First-principles data

Formula; Symmetry; Functional; Remark; Result
triclinic LiBaAl3N4(0 1 -1) slab; P-1; HSE06, as a correction to r²SCAN; about 1.3 eV more on a face of like energy; "electron affinity by HSE06 -0.67 eV; ionisation energy by HSE06 at the most stable face 3.01 eV"
orthorhombic ZnTa2O6(1 3 1) slab; -; HSE06, as a correction to r²SCAN; -; "electron affinity by HSE06 3.79 eV; ionisation energy by HSE06 8.54 eV"
tetragonal Pb2ZrTiO6(1 1 0) slab; P4mm; HSE06, as a correction to r²SCAN; -; "electron affinity by HSE06 2.72 eV; ionisation energy by HSE06 6.18 eV"
monoclinic K2LaTh5O11N(1 0 2) slab; P2_1/m; HSE06, as a correction to r²SCAN; a learned potential puts a cut that couldn't be used 0.11 J/m² lower; "electron affinity by HSE06 0.76 eV; ionisation energy by HSE06 at the most stable face 4.70 eV"